compound & method & nearest surface Si distance from adsorbate Zr [Å] & d_min(Zr_ads-Zr_surf) [Å] & nearest surface Zr distance from adsorbate Cl [Å] & longest zirconium-chlorine bond length in the adsorbate [Å] \\
\hline
ZrCl3 adsorbed on Si-terminated ZrSi2(021) (axes c < a < b) & rev-vdW-DF2 & 2.68 & 3.47 & 2.73 & 2.52 \\